First-principles data

- amorphous HfO2 with 6.7 OH per nm², H2O adsorbed on a full inhibitor layer of iodoethane (bound by EtI → C2H5* + I*; 1.7 per nm²), 1.19 nm² cell, gas at 10 Pa: transition-state theory on r2SCAN+rVV10 (remark: this method missed its lab check on layers' densities and losses; one patch of a glass that a learned potential made) common logarithm of the fraction of sites occupied by the intact molecule at equilibrium at 250 °C, disregarding reactions -4.0
- clean TiN(100), Mo(CO)6 adsorbed on a full inhibitor layer of 1-hexyne (bound by BuCCH → C6H9* + ½ H2; 5.6 per nm²), less one molecule per cell,, in-plane cell area 1.78 nm², pressure of the gas 10 Pa: transition-state theory on rev-vdW-DF2//r2SCAN+rVV10 (remark: not checked against measurements; with estimated vibrations) common logarithm of the fraction of sites occupied by the intact molecule at equilibrium at 250 °C, disregarding reactions -8.5
- pristine Mo(110), MoO2Cl2 adsorbed on a full inhibitor layer of benzenethiol (bound by PhSH → C6H5S* + ½ H2; 2.0 per nm²), less one molecule per cell,, in-plane cell area 1.54 nm², pressure of the gas 10 Pa: transition-state theory on optB88-vdW//r2SCAN+rVV10 (remark: not checked against measurements; with estimated vibrations) common logarithm of the fraction of sites occupied by the intact molecule at equilibrium at 400 °C, disregarding reactions 0.0
- amorphous SiO2 with 4.1 OH/nm², MoO2Cl2 adsorbed on a full inhibitor layer of octylphosphonic acid (bound by OctPO3H2 + OH* → PC8H18O3* + H2O; 4.1 per nm²), less one molecule per cell,, in-plane cell area 1.45 nm², pressure of the gas 10 Pa: transition-state theory on rev-vdW-DF2//r2SCAN+rVV10 (remark: not checked against measurements; one patch of a glass that a learned potential made; the reference layer relaxed to a lower form; the slab has a lower form; with estimated vibrations) common logarithm of the fraction of sites occupied by the intact molecule at equilibrium at 400 °C, disregarding reactions -10.9
- bare Cu(111), HfI4 adsorbed on a full inhibitor layer of butylphosphonic acid (bound by BuPO3H2 → PC4H10O3* + ½ H2; 5.4 per nm²), less one molecule per cell,, 1.48 nm² cell, gas at 10 Pa: transition-state theory on rev-vdW-DF2//r2SCAN+rVV10 (remark: not checked against measurements; the reference layer relaxed to a lower form; with estimated vibrations) common logarithm of the fraction of sites occupied by the intact molecule at equilibrium at 250 °C, disregarding reactions -11.6
- disordered RuO2 layer on Ru(0001), with 3.8 OH per nm² (a model of ruthenium's native oxide), carrying the product of O-H* + Mo(NMe2)4 → O-Mo(NMe2)3* + HNMe2, H2 adsorbed, 1.57 nm² cell, gas at 10 Pa: transition-state theory on r2SCAN+rVV10 (remark: not checked against measurements; one patch of a glass that a learned potential made; the precursor's own reaction is doubtful) common logarithm of the fraction of sites occupied by the intact molecule at equilibrium at 250 °C, disregarding reactions -7.3
- Si(100)-(2×1), with one H on each dimer atom, carrying the product of MoOF4 → MoOF4* (with new covalent bonds, with further changes of bonds), H2 adsorbed, in-plane cell area 1.18 nm², pressure of the gas 10 Pa: transition-state theory on rev-vdW-DF2//r2SCAN+rVV10 (remark: not checked against measurements; the precursor's own reaction is doubtful) common logarithm of the fraction of sites occupied by the intact molecule at equilibrium at 250 °C, disregarding reactions -9.1
- amorphous WO3 with 4.1 OH per nm² (a model of tungsten's native oxide), carrying the product of O-H* + Ru(EtCp)(dmpd) → O-Ru(EtCp)* + Hdmpd, H2 adsorbed, in-plane cell area 1.46 nm², pressure of the gas 10 Pa: transition-state theory on HSE06-D3(BJ)//r2SCAN+rVV10 (remark: not checked against measurements; one patch of a glass that a learned potential made; the precursor's own reaction is doubtful) common logarithm of the fraction of sites occupied by the intact molecule at equilibrium at 250 °C, disregarding reactions -6.5
- pristine W(110), H2 adsorbed on a full inhibitor layer of N,N-dimethylaniline (bound by PhNMe2 → C8H10N* + ½ H2; 2.0 per nm²), in-plane cell area 1.48 nm², pressure of the gas 10 Pa: transition-state theory on r2SCAN+rVV10 (remark: this method missed its lab check on layers' densities and losses) common logarithm of the fraction of sites occupied by the intact molecule at equilibrium at 250 °C, disregarding reactions -7.7
- pristine Ir(111), HfCl4 adsorbed on a full inhibitor layer of aniline (bound by aniline → aniline*; 1.3 per nm²), less one molecule per cell,, in-plane cell area 1.59 nm², pressure of the gas 10 Pa: transition-state theory on r2SCAN+rVV10 (remark: not checked against measurements; a better pose may have been missed; with estimated vibrations) common logarithm of the fraction of sites occupied by the intact molecule at equilibrium at 250 °C, disregarding reactions 0.0
- amorphous Al2O3 with 7.2 OH per nm², bis(acetylacetonato)dioxomolybdenum adsorbed on a full inhibitor layer of bis(dimethylamino)dimethylsilane (bound by SiMe2(NMe2)2 + H* → SiC4H12N* + C2H7N; 1.8 per nm²), less one molecule per cell,, 1.11 nm² cell, gas at 10 Pa: transition-state theory on optB88-vdW//r2SCAN+rVV10 (remark: not checked against measurements; crowded by its periodic images; one patch of a glass that a learned potential made; the slab has a lower form; with estimated vibrations) common logarithm of the fraction of sites occupied by the intact molecule at equilibrium at 250 °C, disregarding reactions 0.0
- pristine NiSi(010) in the Pnma setting, where b is the smallest lattice parameter, bis(ethylcyclopentadienyl)ruthenium adsorbed on a full inhibitor layer of butanethiol (bound by BuSH → C4H9S* + H*; 4.4 per nm²), in-plane cell area 1.13 nm², pressure of the gas 10 Pa: transition-state theory on r2SCAN+rVV10 (remark: not checked against measurements; the slab has a lower form; with estimated vibrations) common logarithm of the fraction of sites occupied by the intact molecule at equilibrium at 250 °C, disregarding reactions -7.2